Sc2IrCoGa4 [Amm2, no. 38] / PET-OMat-S (machine-learned potential) / cell volume per atom 16.5 Å3/atom
ordered Ga0.25Al0.75P0.25As0.75 [P3m1, no. 156], neutral antisite As on the Ga sublattice (As(Ga)), vs. pure elements, 32 atoms/cell / MACE-MPA-0 (machine-learned potential) / formation energy 1.36 eV
Cs2AgAuCl2Br4 [I4/mmm], Se substituting for Cl, 1 in 8 / r2SCAN+D4 / total spin magnetic moment of the cell 1 Bohr magnetons / maximum local spin moment 0.596 Bohr magnetons
ordered Sr0.5Ca0.5Mg2Ag [Pmm2, no. 25] / hybrid DFT (HSE06) / calculated electronic band gap 0.00 eV
AlY [Pm-3m, no. 221] / DFT-PBEsol / lattice parameter a 3.565 angstrom / theoretical density 4.249 g/cm^3 / mean nearest-neighbour distance 3.087 angstrom / min. internuclear distance 3.087 angstrom; vs experiment: a = 3.754 Å (CsCl type, 298 K); AlY (Cmcm): density 3.921 g/cm³ (X-ray density)
CsCrVCl6 [P312], neutral Li interstitial, 27-atom cell / WC / total spin magnetic moment of the cell 19 Bohr magnetons / maximum local spin moment 3.320 Bohr magnetons
Ba3AsClBr2 [P4/mmm, no. 123] / GLLB-SC / calculated electronic band gap 2.30 eV
WMoS3Se [Imm2], neutral S vacancy (site 3 of 3), 24-atom cell / DD-RSH-CAM / calculated largest eigenvalue gap in the neighborhood of the Fermi level 0.612 eV / calculated energy gap between occupied and unoccupied states 0.612 eV